Computed values

Ti(NH2)CpCl adsorbed on N/Ti-terminated TiN(100) | rev-vdW-DF2 | nearest surface N distance from adsorbate Ti 2.03 Å | nearest-neighbor distance from adsorbate Ti to surface Ti 2.93 Å | nearest surface Ti distance from adsorbate Cl 2.53 Å | nearest surface Ti distance from adsorbate N 2.13 Å | longest Ti–C bond in the adsorbed species 2.41 Å | longest C–C bond in the adsorbed species 1.44 Å
adsorption structure of TiBr4 on unterminated cubic TaN(100), distorted, adsorbed without dissociation, 0.65/nm² | rev-vdW-DF2 (remark: the thin slab distorts; the surface is metastable, as it has a lower form) | minimum Ti-N distance between adsorbate Ti and surface N 2.01 Å